- a-InGaZnO$_{4}$ at a low density of 5.53 g/cm³, O atom (bonded to 3 In and 1 Zn; to 3 In without the defect; 2.91 Å from the defect) at an O vacancy (charge 0; the missing O was bonded to 1 In, 1 Ga and 1 Zn; nearest metals Zn at 2.2 Å, In at 2.2 Å, Ga at 2.6 Å, Zn at 3.2 Å and Zn at 3.3 Å): HSE06 on r2SCAN geometries (remark: such values missed their lab check; a learned potential made the glass; it may ionize in a larger cell) ¹⁷O NMR quadrupolar coupling parameter C_Q 3.80 MHz